First-principles data

EuHCl (europium hydride chloride) (P4/nmm, #129) by DFT-PBEsol => energy to lift an f electron into the empty bands, in the Hubbard-I limit 2.3 eV
A-type Eu2O3 (P-3m1) by DFT-PBEsol => energy to lift an f electron into the empty bands, in the Hubbard-I limit 7.6 eV
EuOBr (europium(III) oxybromide) (P4/nmm, #129) by DFT-PBEsol => energy to lift an f electron into the empty bands, in the Hubbard-I limit 8.4 eV
EuBO3 (europium orthoborate) (R3m, #160) by DFT-PBEsol => energy to lift an f electron into the empty bands, in the Hubbard-I limit 8.4 eV
Sr2EuTaO6 (R-3) by DFT-PBEsol => energy to lift an f electron into the empty bands, in the Hubbard-I limit 7.4 eV
YbOCl (P4/nmm) by DFT-PBEsol => energy to lift an f electron into the empty bands, in the Hubbard-I limit 8.1 eV
BaEu2PtO5 (P4/mbm) by DFT-PBEsol => energy to lift an f electron into the empty bands, in the Hubbard-I limit 7.9 eV
CeNiGeN (P4/nmm, #129) by DFT-PBEsol => energy to lift an f electron into the empty bands, in the Hubbard-I limit 1.8 eV
Ca3SmMgCu (F-43m, #216) by DFT-PBEsol => energy to lift an f electron into the empty bands, in the Hubbard-I limit 5.5 eV
Rb2Eu2OTe2 (I4/mmm, #139) by DFT-PBEsol => energy to lift an f electron into the empty bands, in the Hubbard-I limit 1.5 eV
Yb2O3 (ytterbium(III) oxide) (C2/m, #12) by DFT-PBEsol => energy to lift an f electron into the empty bands, in the Hubbard-I limit 7.1 eV
SmGaGe (I41md, #109) by DFT-PBEsol => energy to lift an f electron into the empty bands, in the Hubbard-I limit 5.9 eV